Computed values

SrHOBr (No. 186), (11-20) facet, 8.3 Å film | HSE | computed smallest direct gap: 5.455 eV
SrAgZnSi2 (No. 119), (1 0 0) facet, 6.4 Å film | HSE03 | computed band gap: 0.0 eV
NaLiH6Si4O12 (Cc) | DFT-LDA (remark: doubtful: it includes the strain energy of another functional's geometry) | formation energy: -2.4 eV/atom
Mg2PtPd (Cmmm), neutral Pd-on-Pt antisite, 32-atom cell, from the pure elements | r²SCAN+SOC (remark: doubtful: it includes the strain energy of another functional's geometry) | formation energy: 0.3 eV
ScInO3 (No. 146), neutral missing In atom (site 2 of 2), 40-atom cell, from the pure elements | WC (remark: doubtful: it includes the strain energy of another functional's geometry) | formation energy: 7.7 eV
VRuCoGa (No. 99), (1 1 0) facet, 4.2 Å film | GGA-PBEsol | surface energy: 2.0 J/m2
CaLaZn (I4mm), (110) surface, 5.1 Å film | r²SCAN | density of states within about 0.2 eV of the Fermi level: 1.256 states/eV per atom
magnesium acetylide (MgC2) (No. 136), Mg-site Au, 12.5% Au | RS-DDH | computed gap between filled and empty levels: 1.758 eV | net spin moment of the cell: 0.997 μB | largest spin moment on one atom: 0.466 μB